Calculated properties

We ran HSE06 on the (100) surface plane of MgHg₂S₃ (Cmc2₁) (d_slab = 12.3 Å) and found that its calculated band gap is 2.34 eV.

We ran r²SCAN on the (001) surface of LaRhSn2 (Cmcm) (9.2 Å film) and found that its surface energy is 0.99 J/m2.

When the (001) surface of In2Se (Cmcm) (12.0 Å film) is calculated with SOGGA, the density of states within about 0.2 eV of the Fermi level is 0.226 states/eV per atom.

We ran HSE06 on Li₂BaGeO₄ (I4̄2m) and found that its calculated widest gap near the Fermi level is 5.688 eV and its calculated gap between filled and empty levels is 5.688 eV.

We ran r²SCAN on tungsten replacing vanadium in ScAgV₂O₇ (C2) (1 out of 6) and found that its substitution energy is 1.91 eV.

When cadmium replacing zinc in KZn₂BO₃Br₂ (R32) (1 out of 14) is calculated with vdW-DF2 (remark: doubtful: it includes the strain energy of another functional's geometry), the substitution energy is 0.89 eV.

When neutral zinc on the silver site (site 2 of 3) in Sr₂Ag₄Zn₃In (P4̄m2) (cell size N_atoms = 30) is calculated with rev-vdW-DF2, the density of states within about 0.4 eV of the Fermi level is 0.478 states/eV per atom.

When ScSiGeTaO₈ (I4̄m2) is calculated with LDA (remark: doubtful: it includes the strain energy of another functional's geometry), the energy of mixing from ScSi2TaO8 and ScGe2TaO8 in the I-4m2 structure is 9.241 meV/atom.

When Ge substituting for As in AsP (P21/m) (1 in 16) is calculated with HISS, the density of states within about 0.4 eV of the Fermi level is 0.067 states/eV per atom.

We ran MS2 on Ni substituting for Rh in InRhF6 (R-3) (1 in 4) and found that its largest spin moment on one atom is 1.964 μB.

When the (101) surface plane of Ti₃Fe₂Ga (P4/mmm) (d_slab = 8.3 Å) is calculated with PBEsol, the surface energy is 2.47 J/m2.

When a neutral nitrogen interstitial in Ga₂AlBN₄ (P4̄2m) (cell size N_atoms = 32) is calculated with LDA, the net spin moment of the cell is 1 μB and the largest spin moment on one atom is 0.508 μB.

We ran rVV10 on a neutral molybdenum vacancy (next to 2 S, 1 Se and 3 Te) in Mo₄S₂Se₃Te₃ (P1) (supercell size: 24 atoms, reference: pure elements) (remark: doubtful: it relaxed to a cell whose proportions differ from the given one's by over 8%) and found that its defect formation energy is 3.34 eV.

When Hf2MoPd (Fm-3m) is calculated with PBEsol, the lowest optical phonon at the zone centre (negative if imaginary) is 148.9 cm⁻¹.

When SrPd₂As₂P₂ (Immm) is calculated with r²SCAN, the mean distance from As to its 4 nearest neighbours is 2.407 Å.

When Sr₂ZnAsBi (P1̄) is calculated with r²SCAN, the lattice constant a is 4.540 Å, the lattice constant b is 7.743 Å and the lattice constant c is 9.559 Å.

When the (010) surface plane of Sc₂S₃ (C2/c) (d_slab = 16.3 Å) is calculated with N12, the electron affinity is 4.22 eV.

We ran r²SCAN on the (112̄0) surface plane of W₂MoCrN₄ (P6̄m2) (d_slab = 5.6 Å) and found that its calculated band gap is 0.00 eV.

We ran r²SCAN on cobalt replacing indium in In₆Ga₂PtO₈ (Fm3̄m) (1 out of 12) and found that its substitution energy is 2.26 eV.

We ran LDA on the (010) surface of Ga3Al2N2Sb3 (Cm) (7.7 Å film) and found that its surface energy is 0.24 J/m2.

We ran LDA on Bi substituting for Ta (site 1 of 2) in 4Hb-TaSe2 (P63/mmc) (1 in 16) (remark: doubtful: the cells may differ in a second way, such as a distortion that only some of them made, so their differences needn't come from the stated change) and found that its density of states within about 0.4 eV of the Fermi level is 0.517 states/eV per atom.

When Ni₂SnO₄ (Fd3̄m) is calculated with PBEsol, the net moment is 0.57 μB/atom.

When tellurium replacing selenium (site 1 of 2) in a sheet of Ge₄SSe₃ (with 16.7% tellurium) is calculated with HSE06, the calculated widest gap near the Fermi level is 1.295 eV and the calculated gap between filled and empty levels is 1.295 eV.

When neutral iron on the nickel site in FePt₄Ni₄ (I4/mmm) (cell size N_atoms = 27) is calculated with r²SCAN, the mean outward shift of the defect site's first shell of neighbours is 0.003 Å and the largest shift of a host atom is 0.067 Å.